First-principles data

In8Mg4Ba in C2/m, Mg(i)^0, 26-atom supercell
functional: HSE06
remark: doubtful
density of states N(E) averaged over approximately EF ± 0.4 eV: 0.338 states/eV per atom

InRh2VNb in I4mm
functional: rev-vdW-DF2
remark: doubtful: the average over energy may be far from the value at the Fermi level itself, and can even change the other way
density of states N(E) averaged over approximately EF ± 0.4 eV: 0.841 states/eV per atom

Ga4InIrY in P4/mmm, V(Ir)^0, 28-atom supercell
functional: HSE12s
density of states N(E) averaged over approximately EF ± 0.4 eV: 0.284 states/eV per atom

NbMo2VS8 in Cm, neutral vanadium-on-Mo antisite defect (site 1 of 2), 24-atom supercell
functional: PBEsol
density of states N(E) averaged over approximately EF ± 0.4 eV: 0.610 states/eV per atom
spin polarization ratio near the Fermi energy: -3.23 %
total magnetic moment per cell: 1.236 μ_B
largest atomic spin magnetic moment: 0.475 μ_B

Ti3VSi8 in C2
functional: HISS
density of states N(E) averaged over approximately EF ± 0.4 eV: 0.215 states/eV per atom

Mg2Sr3 in P4/mbm, La(Sr) (14-fold site), 1 of 24 replaced
functional: r2SCAN+SOC
density of states N(E) averaged over approximately EF ± 0.4 eV: 1.018 states/eV per atom

ScZnSn in Pnma, neutral Zn vacancy, 24-atom cell
functional: r2SCAN
density of states N(E) averaged over approximately EF ± 0.4 eV: 0.494 states/eV per atom

CuAuRh2Mg4 in R-3m, V(Au)^0, 32-atom supercell
functional: optB86b-vdW
density of states N(E) averaged over approximately EF ± 0.4 eV: 0.377 states/eV per atom

WRu3Ge4 in R3, neutral Ru vacancy, 32-atom cell
functional: AM05
density of states N(E) averaged over approximately EF ± 0.4 eV: 0.608 states/eV per atom

Cd4Pt4La3 in Immm
functional: PBEsol
density of states N(E) averaged over approximately EF ± 0.4 eV: 0.544 states/eV per atom

SnTiSe4 in P-1, In(Sn), 1 of 4 replaced
functional: rVV10
density of states N(E) averaged over approximately EF ± 0.4 eV: 0.481 states/eV per atom

Sc8Se3S4 in C2/m, V(Sc)^0 (next to 3 S and 2 Se), 30-atom supercell
functional: PBEsol
density of states N(E) averaged over approximately EF ± 0.4 eV: 0.492 states/eV per atom

BiAgPb in Cmc2_1
functional: optB86b-vdW
density of states N(E) averaged over approximately EF ± 0.4 eV: 0.351 states/eV per atom

MnV15 in Cmmm, Fe(V) (site 1 of 7), 1 of 30 replaced
functional: r2SCAN+rVV10
density of states N(E) averaged over approximately EF ± 0.4 eV: 1.318 states/eV per atom

Au4Ni5 in I4/mmm
functional: BEEF-vdW
remark: doubtful
density of states N(E) averaged over approximately EF ± 0.4 eV: 1.423 states/eV per atom

Al4Ru5Mo in P4/mmm, In(Al) (8-fold site), 1 of 16 replaced
functional: r2SCAN
density of states N(E) averaged over approximately EF ± 0.4 eV: 0.670 states/eV per atom